Computed values

Formula & Space group & Method & Result \\
\hline
orthorhombic SnO(SeO$_{3}$) & Ima2 & r²SCAN & O 2p PDOS per atom integrated over occupied states 4.9; occupied O 2p band center relative to the valence band maximum -2.68 eV \\
monoclinic intermetallic Ca$_{3}$GaSn$_{3}$ & C2/m & r²SCAN & Ga 4s PDOS per atom integrated over occupied states 1.3; DOS-weighted average of E − E$_{F}$ over occupied Ga 4s states -6.66 eV; Ga 4p PDOS per atom integrated over occupied states 2.4; DOS-weighted average of E − E$_{F}$ over occupied Ga 4p states -3.41 eV; Sn 5s PDOS per atom integrated over occupied states 1.5; DOS-weighted average of E − E$_{F}$ over occupied Sn 5s states -7.46 eV \\
orthorhombic Ce$_{2}$NCl$_{3}$ & Ibam & r2SCAN+U & Cl 3p PDOS per atom integrated over occupied states 5.4; occupied Cl 3p band center relative to the valence band maximum -4.28 eV \\
tetragonal intermetallic CaScBi & P4/nmm & r2SCAN+rVV10 & Sc 3d PDOS per atom integrated over occupied states 2.0; DOS-weighted average of E − E$_{F}$ over occupied Sc 3d states -1.17 eV; Bi 6s PDOS per atom integrated over occupied states 1.7; DOS-weighted average of E − E$_{F}$ over occupied Bi 6s states -11.32 eV; Bi 6p PDOS per atom integrated over occupied states 4.5; DOS-weighted average of E − E$_{F}$ over occupied Bi 6p states -2.85 eV \\
tetragonal intermetallic Co$_{4}$PdAl$_{5}$ & P4/mmm & r²SCAN & Co 3d PDOS per atom integrated over occupied states 8.1; DOS-weighted average of E − E$_{F}$ over occupied Co 3d states -2.02 eV; Pd 4d PDOS per atom integrated over occupied states 9.3; DOS-weighted average of E − E$_{F}$ over occupied Pd 4d states -4.35 eV; Al 3p PDOS per atom integrated over occupied states 2.3; DOS-weighted average of E − E$_{F}$ over occupied Al 3p states -4.41 eV \\
triclinic intermetallic Cu$_{7}$Zn$_{4}$Ga & P$\bar{1}$ & r²SCAN & Cu 3d PDOS per atom integrated over occupied states 9.8; DOS-weighted average of E − E$_{F}$ over occupied Cu 3d states -3.35 eV; Zn 3d PDOS per atom integrated over occupied states 10; DOS-weighted average of E − E$_{F}$ over occupied Zn 3d states -7.83 eV; Ga 4s PDOS per atom integrated over occupied states 1.4; DOS-weighted average of E − E$_{F}$ over occupied Ga 4s states -7.21 eV \\
Ti4Co5In & P4/mmm & r²SCAN & In 5p PDOS per atom integrated over occupied states 2.5; DOS-weighted average of E − E$_{F}$ over occupied In 5p states -3.84 eV \\
orthorhombic yttrium platinum phosphide Y$_{2}$Pt$_{3}$P & Fmmm & r²SCAN & Y 4d PDOS per atom integrated over occupied states 1.9; DOS-weighted average of E − E$_{F}$ over occupied Y 4d states -3.23 eV; Pt 5d PDOS per atom integrated over occupied states 8.9; DOS-weighted average of E − E$_{F}$ over occupied Pt 5d states -3.71 eV; P 3p PDOS per atom integrated over occupied states 3.7; DOS-weighted average of E − E$_{F}$ over occupied P 3p states -4.39 eV \\
triclinic gallium selenide GaSe$_{2}$ & P$\bar{1}$ & r2SCAN+rVV10 & Ga 4s PDOS per atom integrated over occupied states 1.0; occupied Ga 4s band center relative to the valence band maximum -7.63 eV; Ga 4p PDOS per atom integrated over occupied states 1.7; Se 4p PDOS per atom integrated over occupied states 4.3; occupied Se 4p band center relative to the valence band maximum -3.19 eV \\
tetragonal indium plutonium oxide In$_{2}$PuO$_{6}$ & P4$_{2}$/mnm & r2SCAN+U & In 5s PDOS per atom integrated over occupied states 0.5; occupied In 5s band center relative to the valence band maximum -5.25 eV; In 5p PDOS per atom integrated over occupied states 0.6; occupied In 5p band center relative to the valence band maximum -3.41 eV; Pu 6d PDOS per atom integrated over occupied states 1.5; occupied Pu 6d band center relative to the valence band maximum -3.49 eV \\
triclinic C$_{10}$H$_{12}$Cl$_{2}$CuN$_{4}$O$_{2}$ & P$\bar{1}$ & r2SCAN+rVV10 & N 2p PDOS per atom integrated over occupied states 3.4; occupied N 2p band center relative to the valence band maximum -5.16 eV; H 1s PDOS per atom integrated over occupied states 0.6; occupied H 1s band center relative to the valence band maximum -6.32 eV; Cl 3p PDOS per atom integrated over occupied states 5.6; occupied Cl 3p band center relative to the valence band maximum -1.37 eV \\
rhombohedral thallium indium aluminum fluoride Tl$_{2}$InAlF$_{6}$ & R$\bar{3}$ & r²SCAN & Tl 6s PDOS per atom integrated over occupied states 1.8; occupied Tl 6s band center relative to the valence band maximum -3.30 eV; Tl 6p PDOS per atom integrated over occupied states 0.5; occupied Tl 6p band center relative to the valence band maximum -3.91 eV; In 5s PDOS per atom integrated over occupied states 1.7; occupied In 5s band center relative to the valence band maximum -1.30 eV \\
Ni5Ge3 & Cmmm & r²SCAN & Ni 3d PDOS per atom integrated over occupied states 8.9; DOS-weighted average of E − E$_{F}$ over occupied Ni 3d states -2.25 eV; Ge 4s PDOS per atom integrated over occupied states 1.5; DOS-weighted average of E − E$_{F}$ over occupied Ge 4s states -10.00 eV; Ge 4p PDOS per atom integrated over occupied states 3.0; DOS-weighted average of E − E$_{F}$ over occupied Ge 4p states -4.94 eV \\
orthorhombic SiO$_{2}$ (silicon dioxide) & Ibam & r²SCAN & Si 3p PDOS per atom integrated over occupied states 0.9; occupied Si 3p band center relative to the valence band maximum -4.63 eV; O 2p PDOS per atom integrated over occupied states 5.2; occupied O 2p band center relative to the valence band maximum -2.76 eV \\
trigonal hafnium zirconium arsenide Hf$_{3}$ZrAs$_{4}$ & P3m1 & r²SCAN & Hf 5d PDOS per atom integrated over occupied states 3.1; Zr 4d PDOS per atom integrated over occupied states 3.1; DOS-weighted average of E − E$_{F}$ over occupied Zr 4d states -3.12 eV; As 4s PDOS per atom integrated over occupied states 1.5; DOS-weighted average of E − E$_{F}$ over occupied As 4s states -12.07 eV; As 4p PDOS per atom integrated over occupied states 3.8 \\
rhombohedral strontium europium vanadium oxide Sr$_{2}$EuV$_{2}$O$_{8}$ & R$\bar{3}$m & r²SCAN & Eu 5d PDOS per atom integrated over occupied states 0.8; occupied Eu 5d band center relative to the valence band maximum -5.89 eV; Eu 4f PDOS per atom integrated over occupied states 6.9; occupied Eu 4f band center relative to the valence band maximum -0.10 eV; V 3d PDOS per atom integrated over occupied states 3.0; occupied V 3d band center relative to the valence band maximum -6.55 eV \\